compound  symmetry  case  functional  remark  result  experimental value
SnHg₂Cu₂Se₅  P2₁, #4  -  r2SCAN+rVV10  -  theoretical density 6.87 g cm⁻³; decomposition energy ΔEd (compound minus competing phases) 22 meV atom⁻¹; crystal binding energy relative to isolated atoms 2.96 eV atom⁻¹; DOS(EF) 0.01 per eV per atom  -
Ba₂AsN₃  Cmcm, #63  -  diffusion Monte Carlo on cohesion (with LDA's fixed nodes)  -  E_coh (DMC) 4.06 eV atom⁻¹  -
CoZr₃Y₃Sb₂  P6̄2m, #189  -  PBEsol  -  theoretical density 6.68 g cm⁻³; decomposition energy ΔEd (compound minus competing phases) 81 meV atom⁻¹; DOS(EF) 1.76 per eV per atom  -
AlInN₂  I4̄2d, #122  -  r2SCAN  -  theoretical density 5.54 g cm⁻³; crystal binding energy relative to isolated atoms 4.72 eV atom⁻¹  -
NiLiN  P6̄m2, #187  -  PBEsol  -  magnetic moment per atom 0.00 μB/atom  -
Zn2MnVN4  I-42m  -  r2SCAN  -  V/N 11.4 A^3/atom  -
LaY3O6  P1  no spin  r2SCAN+rVV10  -  theoretical density 5.25 g cm⁻³; crystal binding energy relative to isolated atoms 7.17 eV atom⁻¹  -
Pd₅Fe₂Hf  I4/mmm, #139  -  r2SCAN  -  theoretical density 11.50 g cm⁻³; decomposition energy ΔEd (compound minus competing phases) 59 meV atom⁻¹; crystal binding energy relative to isolated atoms 4.98 eV atom⁻¹; DOS(EF) 0.63 per eV per atom  -
MgPo  F-43m  type: rock salt  the RPA on a second structure type (on r2SCAN's orbitals)  -  RPA relative energy of the rock-salt structure 45 meV atom⁻¹  -
VO(PO4)  Cc  -  r2SCAN  -  ΔEf -2.35 eV atom⁻¹  VO(PO4) (phase not stated): formation enthalpy = -1658.5 kJ/mol (298 K)
Ga₃LuO₆  P2₁/c, #14  -  r2SCAN  -  ΔEf -2.48 eV atom⁻¹  -
Zn₃Rh₄Si  R3̄m, #166  -  r2SCAN  -  magnetic moment per atom 0.00 μB/atom  -
Al₃CuNb₂  P6₃/mmc, #194  -  r2SCAN  -  bulk modulus B 163 GPa  -
CBi₂  P3̄m1, #164  -  HSE06+D3  -  ΔEf 0.05 eV atom⁻¹  -
CoMnO₅B  P2₁/c, #14  -  r2SCAN+U  -  theoretical density 5.03 g cm⁻³; decomposition energy ΔEd (compound minus competing phases) 52 meV atom⁻¹  -
CrMo2O6  Pnnm  -  r2SCAN+U  -  ΔEf -2.11 eV atom⁻¹  -
NiSe4  P1  -  r2SCAN+rVV10  -  theoretical density 5.47 g cm⁻³; decomposition energy ΔEd (compound minus competing phases) 31 meV atom⁻¹; crystal binding energy relative to isolated atoms 3.32 eV atom⁻¹; DOS(EF) 0.25 per eV per atom  -
Tl₂TeO₆  P321, #150  gap: HSE06, wavelength: 589, thickness: 500  an independent-particle absorption spectrum (r2SCAN+rVV10, shifted to HSE06's gap)  -  theoretical absorption onset offset E_onset − Eg 0.76 eV; index of refraction n for 589 nm light 2.43; Δn(589 nm) 0.009  -
OsInO₄  P4̄2₁m, #113  -  r2SCAN  -  modulus of rigidity 82 GPa; Young modulus 219 GPa  -
CrNbCs₂As₄  Ccce, #68  -  r2SCAN  -  V/N 32.7 A^3/atom  -
GaScSb₂  R3m, #160  -  r2SCAN+rVV10  -  V/N 27.6 A^3/atom  -
DyYbHf  Pmmn  -  r2SCAN  4f moments left out; the magnetic order is undecided  magnetic moment per atom 0.04 μB/atom  -
Co2Ni6Cu2H5  P-3m1  (0001) surface  PBEsol  -  surface formation energy 1.44 J/m^2  -
Ca5MgFe4(CO2)2(CO3)12  P-1  -  r2SCAN+U  -  ΔEf -1.97 eV atom⁻¹  -